First-principles data

Formula  Space group  Case  Functional  Calculated bandgap [eV]
InZnAu4La  I-4m2, no. 119  with the lattice vectors of SrAu4ZnIn  GGA-PBEsol  0.00